| Crystal | Symmetry | Functional | Result |
|---|---|---|---|
| SnNiLi | Pnma, no. 62 | r²SCAN | computed band gap 0.00 eV |
| InKSe2 | Fdd2, no. 43 | HSE | formation energy -1.02 eV per atom |
| Cu7LaO12 | Im-3, no. 204 | r2SCAN+U | net magnetic moment 0.00 μB per atom |
| VAlO3 | R-3, no. 148 | r2SCAN+DMFT on the frontier bands at 600 K, paramagnetic | gap of the paramagnet by DMFT on the frontier bands 2.76 eV; lasting local moment by DMFT on the frontier bands 2 μB |
| Ge2Te3 | P-31m, no. 162 | HSE06 with spin-orbit coupling | computed band gap 0.00 eV |
| TaSc4N5 | Immm, no. 71 | r2SCAN+DMFT at 600 K, paramagnetic | mass enhancement by DMFT 1.04; electronic heat capacity coefficient γ by DMFT, per formula unit 3.7 mJ/(mol K²); instantaneous local moment by DMFT 1.514 μB; lasting local moment by DMFT 0.09 μB; paramagnet's gap by DMFT 0.0 eV |
| SnZnZr6 | Pm-3, no. 200 | r²SCAN | formation energy -0.25 eV per atom |
| Co3Si | P63/mmc, no. 194 | GGA-PBEsol | volume 10.1 Å³ per atom |
| SnLi2S3 | C2/c, no. 15 | r²SCAN | formation energy -1.04 eV per atom |
| In5CoTm | P4/mmm, no. 123 | r²SCAN | density 8.80 g/cm³; energy above competing phases 1 meV/atom; states at Fermi level 0.34 per eV per atom |
| LiNbO3-type SnMnO3 | - | r²SCAN | shear modulus 80 GPa; Young's modulus 209 GPa |
| AlFeMn | P63/mmc, no. 194 | r²SCAN | density 5.71 g/cm³; energy above competing phases 68 meV/atom; cohesive energy 3.99 eV/atom; states at Fermi level 0.28 per eV per atom |
| La2InGa2 | P4/mbm | r²SCAN | net magnetic moment 0.00 μB per atom |
| Sb2AsSe2 | C2/m | r2SCAN+rVV10 | net magnetic moment 0.00 μB per atom |
| CsCl-type AlY | - | r²SCAN | bulk modulus 66 GPa |
| HfSe2S | P21/m | HSE | computed least direct gap 1.27 eV |
| BaSiSe3 | C2/m, no. 12 | AFQMC on the volume (with the RPA's size correction) | bulk modulus by AFQMC 29.3 GPa; volume by AFQMC 28.13 Å³ per atom; correction by AFQMC to the volume -0.6 % |
| B2 GaRu | - | r²SCAN | density 10.52 g/cm³; cohesive energy 4.89 eV/atom; states at Fermi level 0.877 per eV per atom |
| ordered CdTe0.875S0.125 | F-43m, no. 216 | r2SCAN+rVV10 | net magnetic moment 0.00 μB per atom |
| ordered Mg0.5Cd0.5S | P-4m2, no. 115 | AFQMC on the volume (with the RPA's size correction and r2SCAN+rVV10's curve) | volume by AFQMC 23.64 Å³ per atom; bulk modulus by AFQMC 62 GPa |
| CuMgInTe3 | Cm | HSE | computed least direct gap 1.41 eV; computed band gap with spin-orbit coupling 1.22 eV |
| Zr2YN3 | P-3m1, no. 164 | r²SCAN | net magnetic moment 0.00 μB per atom |
| ZnCa2O3 | Cmc21, no. 36 | r²SCAN | formation energy -2.60 eV per atom |
| InGeTe3 (10-12) | P-31m, no. 162 | r2SCAN+rVV10 | surface energy 0.28 J/m² |